| Formula | Space group | System | Method | Remark | Result |
|---|---|---|---|---|---|
| alpha-Al2O3 | - | Sb_Al, total magnetization (μB): 1 for q = -3, 0 for q = -4, metastable minimum for q = -3 | HISS | one charge is never the lowest (negative U); an unsure charge correction; such values missed their lab check | vertical excitation energy from the defect level to the CBM, initial charge state -4 3.07 eV; vertical optical emission energy, defect to valence band, charge -4 before capture 6.38 eV; vertical optical ionization energy, hole to the valence band, initial charge state -3 9.44 eV |
| gaseous FeH2(CO)4⁺ | - | quartet, rearranged, cation of: tetracarbonyldihydridoiron | ωB97M-V//ωB97X-D3(BJ) | a ground state's spin is unsure | doublet-state electronic energy with respect to the quartet state 0.13 eV |
| one N atom replacing one O atom in amorphous In-Ga-Zn oxide (In:Ga:Zn atomic ratio 1:1:2) | - | mean over sites, Fermi level at the conduction band minimum, against ½N2 and ½O2 | DD-PBE0 | a learned potential made the glass; not checked against measurements, and a related check on crystals missed; a single hole may be bound too weakly | charged-state formation energy (q = 0) 4.69 eV |
| gaseous ReO2F2 | - | name: difluorodioxorhenium | ωB97M-V//ωB97X-D3(BJ) | - | Re 5d AO contribution to the ionized MO (vertical ionization) 57 %; F 2p AO contribution to the ionized MO (vertical ionization) 18 %; O 2p AO contribution to the ionized MO (vertical ionization) 15 %; Re 6s AO contribution to the ionized MO (vertical ionization) 6 %; hole-orbital RMS radius (vertical ionisation) 1.4 Å |
| interstitial O2 in amorphous In-Ga-O (In:Ga = 2:1) | - | averaged over void-adjacent sites | DD-PBE0 | a learned potential made the glass; not checked against measurements, and a related check on crystals missed | charge-state transition level (0/−2) under the CBM 0.95 eV; charge-state transition level (0/−1) under the CBM 1.16 eV; charge-state transition level (−1/−2) under the CBM 0.74 eV |
| hydroxylated α-cristobalite SiO2(101) with 4.9 single silanols per nm² | - | reaction O-H* + SiMe3Cl + pyridine → O-SiMe3* + pyridine·HCl (first ligand exchange), periodic surface cell, 1.63 nm² | ωB97M-V//r2SCAN+rVV10 | r2SCAN+rVV10 missed its lab check on barriers | activation barrier from the adsorbed state 0.98 eV; TS energy vs. separated reactants -0.42 eV; reverse activation barrier measured from the adsorbed final state 1.31 eV; Ea,overall incl. desorption (largest energy increase from any state to a later one) 1.11 eV |
| uncovered (110) face of molybdenum | - | surface Mo atom (bonded to 10 Mo, and to N of the adsorbate; 0.1 Å above the adsorbate-free surface's top heavy atom) beside the adsorbed product of the step NH3 → NH2* + H* (NH3 dissociates at a bond to H), surface concentration Γ = 0.89 nm⁻² | r2SCAN+rVV10 | the product may have lower forms | min. Mo-Mo bond distance 2.70 Å; longest Mo–Mo bond length 3.18 Å; Mo–N bond length to the adsorbate 2.16 Å |
| monoclinic ZnGaInO4 | No. 10 | Na_i, cation-ordered structure, lowest-energy configuration along the migration path | HSE06 hybrid DFT | a rival form or path lies close; not checked against measurements | lowest diagonal component of the elastic dipole tensor in its principal axes, for charge state +1 and a Fermi level at the valence band edge (positive if it swells the crystal) 8.5 eV; median eigenvalue of Pij for q = +1 and EF = Ev (positive = lattice expansion) 10.1 eV; maximum eigenvalue of the elastic dipole tensor Pij for q = +1 and EF = E_VBM (positive = expansive) 13.4 eV |